Simulation summary

r2SCAN+rVV10 predicts that a surface Cu atom (bonded to 8 Cu, and to O of the adsorbate; 0.1 Å above the adsorbate-free surface's top heavy atom) beside the adsorbed product of the step CoCp(CO)2 → Co(C5H5)(CO)* + CO* on bare Cu(100) (coverage 0.99 per nm²) (remark: the product may have lower forms) has a shortest Cu-Cu bond distance of 2.48 angstrom, a max. Cu-Cu bond distance of 2.61 angstrom and a d(Cu–O_ads) of 2.34 angstrom.